| Formula | Space group | System | Functional | Remark | Result |
|---|---|---|---|---|---|
| Zr₂PtS₄Se₂ | P3m1, no. 156 | - | r2SCAN+D3(BJ) | - | enthalpy of formation -1.35 eV atom⁻¹ |
| MoP | Cmcm, no. 63 | - | r2SCAN+rVV10 | - | near-Fermi-level density of states (DOS, window half-width ≈ 0.2 eV) 0.570 states/eV per atom; mean magnitude of the group velocity on the Fermi surface 5.366 10⁵ m/s |
| ordered Ga₀.₂₅Sc₀.₇₅N | C2/m, no. 12 | - | HSE06 | - | volume per atom 10.9 Å³ per atom |
| TiPdGe | F-43m | - | rSCAN | without LO-TO splitting | ω_max(Γ) 250 1/cm |
| RbInS₂ | I4/mcm, no. 140 | lattice fixed to that of KInS₂ | CAM-B3LYP | - | calculated minimum direct band gap 6.059 eV |
| GaInSSe | R3m | - | r2SCAN | doubtful: the cell's symmetry or starting geometry may have kept it from a lower structure | volume per atom 22.2 Å³ per atom |
| Ba₄GeP | P4/mmm, no. 123 | - | r2SCAN | - | a 5.558 Å; c-axis lattice parameter 7.837 Å; D_calc 4.478 g cm⁻³; mean nearest-neighbor separation 3.381 Å |
| CsTl₂I₃ | P3̄m1, no. 164 | lattice fixed to that of CsK₂I₃ | LDA | - | lowest q = 0 optical phonon frequency ν_opt (minus sign if imaginary) 36.90 1/cm |
| TiSe | P6₃/mmc, no. 194 | - | r2SCAN | without LO-TO splitting | ω_max(Γ) 263 1/cm |
| TiTa4 | R-3m | -3.6% biaxial strain in the (0001) plane | HSE06 | - | near-Fermi-level density of states (DOS, window half-width ≈ 0.2 eV) 1.193 states/eV per atom; energy relative to the unstrained structure 54.08 meV/atom; average of the two in-plane principal stresses (tension taken as positive) -12.87 GPa |
| ordered Cs₀.₅Rb₀.₅S | Imm2, no. 44 | - | rMS-RPBEl | doubtful | directionally averaged hole effective mass (harmonic mean) 3.237 mₑ |
| Sr₂InBiO₆ | C2/m, no. 12 | - | r2SCAN | - | electron effective mass 0.40 mₑ |
| RuNi2Cu | P-6m2 | +0.5% biaxial strain in the (11-20) plane | HSE06 | - | calculated band gap E_g 0.00 eV |
| ordered Sc₀.₅Al₀.₅N | P4/mmm, no. 123 | +1.6% biaxial strain in (001), no Poisson relaxation | r2SCAN | without LO-TO splitting | ω_max(Γ) 643 1/cm |
| InAl₃N₃As | Pm, no. 6 | under 8 GPa pressure | HSE06 | without LO-TO splitting | ω_max(Γ) 765 1/cm |
| ScSbO₄ | P2₁/c, no. 14 | - | PBEsol | - | volume per atom 11.8 Å³ per atom |